Computed values

ligand redistribution RuOF4(g) + AlH(CH3)2(g) → RuH(O)F3(g) + Al(CH3)2F(g)
functional: ωB97X-D3(BJ)
remark: a species has a lower, rearranged form
r(Ru–H) for the bond formed in the first product: 1.56 Å
Ru-H Mayer BO (bond formed, product 1): 0.89
Hirshfeld charge q(Ru) in the first product: 0.88 e